Ga3BP4 (P-4m2) by GFN1-xTB (tight binding) (remark: without LO-TO splitting) -> top zone-centre optical mode 573 1/cm
monoclinic WO3 (P21/c), at 5 GPa by HSE06 -> calculated band-gap energy 3.30 eV [measured: WO3 (monoclinic I (γ-WO3), P21/c) at ambient pressure: band gap 2.79 eV (powder, sheet-like crystals, mainly {002} facets)]
HfNb2Te6 (P-31m) by HSE06+D3(BJ) -> electronic density of states near the Fermi level (within about 0.2 eV) 0.447 states/eV per atom
NaIn2GaBr4 (P2/m) by OFR2 -> directionally averaged hole effective mass (harmonic mean) 0.264 mₑ
ZrIr2In (P4/mmm) by LDA -> heat of formation -0.57 eV atom⁻¹
ScAuO2 (P6_3/mmc) by r2SCAN+D3(BJ)-ATM -> heat of formation -2.45 eV atom⁻¹
RbKMgH4 (I4mm), at 5 GPa by HSE06+BSE -> lowest direct exciton binding energy 0.552 eV, BSE refractive index at 589 nm 2.033
Na2PbHgCl6 (R3), +1.5% uniaxial strain along [1-100] by PBEsol -> lowest optical-branch frequency at the BZ center (negative for an imaginary mode) 50.46 1/cm, average electronic part of the relative permittivity 3.883, long-wavelength index of refraction (isotropic average) 1.970
CuZr3N4 (I4/mmm) by r2SCAN -> electronic density of states near the Fermi level (within about 0.2 eV) 0.272 states/eV per atom
Pb2CdSnTe4 (P4mm), -2.4% biaxial strain in the (110) plane by r2SCAN -> ε_zz (z normal to the (110) plane) 0.515 %
MgSnP2O8 (C2/m), -1% biaxial strain in the (100) plane by SevenNet-0 (machine-learned potential) -> volume per atom 11.8 Å3/atom
Rb2VF4 (I4/mmm) by r2SCAN+D3(BJ) (remark: doubtful: it includes the strain energy of another functional's geometry) -> heat of formation -3.07 eV atom⁻¹
ordered Ga0.2Al0.8P0.2Sb0.8 (R3m) by WC -> calculated band-gap energy 0.20 eV
NbTiS3Te (P3m1) by r2SCAN+D3(BJ) -> lowest optical-branch frequency at the BZ center (negative for an imaginary mode) 26.16 1/cm
SrIrGe3 (Fmm2) by r2SCAN -> cell parameter a 6.324 Å, lattice parameter b 6.338 Å, c-axis length 10.10 Å, crystallographic density D_x 8.164 g/cm3, nearest-neighbor distance averaged over all atoms 2.608 Å, average bond length from Sr to its 17 closest atoms 3.396 Å
Y2IrSi (Amm2), +2% uniaxial strain along [001], other dimensions held by AM05 -> electronic density of states near the Fermi level (within about 0.2 eV) 0.736 states/eV per atom, average Fermi velocity 2.959 10⁵ m/s
CaLaPdGa (F-43m) by HSEsol -> electronic density of states near the Fermi level (within about 0.2 eV) 0.579 states/eV per atom, average Fermi velocity 5.079 10⁵ m/s, polycrystalline shear modulus in the Voigt-Reuss-Hill approximation 19.19 GPa, Young's modulus (Voigt–Reuss–Hill average) 52.07 GPa, single-crystal elastic constant C11 76.87 GPa, single-crystal elastic constant C12 52.33 GPa
CoPt7Ge2 (Cm) by HSE06 -> volume per atom 16.0 Å3/atom
TiTa2Al4 (I4/mmm) by MS-B86bl -> volume per atom 17.1 Å3/atom
TiV3C2P2 (P3m1) by WC -> electronic density of states near the Fermi level (within about 0.2 eV) 0.360 states/eV per atom
Ir2NiAgAl4 (Cmmm) by AM05 -> electronic density of states near the Fermi level (within about 0.2 eV) 0.309 states/eV per atom
ordered Cd0.75Mg0.25S0.5Se0.5 (R3m) by r2SCAN -> volume per atom 26.4 Å3/atom
LaRuRh (Imma) by r2SCAN -> calculated band-gap energy 0.00 eV
LaCuSb (I41md), on the lattice of LaPtSb by r2SCAN+rVV10+SOC -> electronic density of states near the Fermi level (within about 0.2 eV) 0.619 states/eV per atom